Calculated properties

Within r2SCAN+rVV10, tantalum(110) on a 4H-type silicon carbide (10−10) substrate (remark: this method failed its lab check) is found to have an interfacial cleavage energy of 3.91 J/m2, an effective work of adhesion min(W_sep, 2γ_metal) of 3.91 J/m2 and a contact angle of 68 degrees. Fm-3m PbSe(100) on P63/mmc GaS(0001) was studied in r2SCAN+rVV10, where its work of separation (WoS) equals 0.32 J/m2, its shortest nearest-neighbor distance across the interface equals 3.56 Å and its interfacial dipole energy equals 0.07 eV. Within r2SCAN+rVV10, the cadmium telluride (100)/zinc tin antimonide (100) interface, fit 3 (remark: not checked against measurements) is found to have a valence band lineup (CdTe measured from ZnSnSb2) of -1.06 eV and a conduction band lineup (CdTe measured from ZnSnSb2) of -0.19 eV. Within r2SCAN+rVV10 with HSE06 band edges, niobium phosphide (001) on hexagonal gallium nitride (10-10) (remark: this method failed a lab check: a barrier's change between two metals on one substrate) is found to have an electron Schottky barrier of 1.17 eV and a hole Schottky barrier of 2.03 eV.